DFT results

HSE06 gives Ag2SnSeS2 (Cmc2_1) a net moment of 0.00 μB per atom.

r2SCAN+rVV10 gives Mg3Ga2Se6 (R3) a net moment of 0.00 μB per atom.

HSE06+D3 predicts that CaGeN2 (I-42d) has a net moment of 0.00 μB per atom.

r2SCAN predicts that cubic perovskite BaVO3 has a net moment of 0.20 μB per atom.

r2SCAN+rVV10 gives CrO(PO4) (P4/n) a net moment of 0.14 μB per atom.

r2SCAN predicts that Ir2MnGa (Fm-3m) has a net moment of 0.00 μB per atom.

r2SCAN+rVV10 gives MgHgCd2Te4 (I-42m) a net moment of 0.00 μB per atom.

r2SCAN predicts that TmIr3Ge7 (R-3c) (remark: 4f moments left out) has a net moment of 0.00 μB per atom.